Formula & Space group & Theory & Result \\
\hline
ZrAs$_{2}$ (zirconium diarsenide) & Pnma & r2SCAN & nearest neighbours (As–As) 2.57 Å; nearest neighbours (Zr–As) 2.79 Å \\
CaPt(BO$_{3}$)$_{2}$ & R$\bar{3}$ & r2SCAN & nearest neighbours (B–O) 1.38 Å; nearest neighbours (Pt–O) 2.01 Å; nearest neighbours (Ca–O) 2.35 Å \\
MgSiP$_{2}$ (magnesium silicon phosphide) & Pna2$_{1}$ & r2SCAN & nearest neighbours (Si–P) 2.24 Å; nearest neighbours (Mg–P) 2.53 Å \\